Calculated properties

PET-MAD-S 1.6+D3(BJ) (machine-learned potential) predicts that Bi4Te5Se in R3m (remark: doubtful: the cell and its end members may not have kept one structure) has a mixing enthalpy with respect to R-3m Bi2Te3 and R-3m Bi2Se3 of 8.753 meV/atom.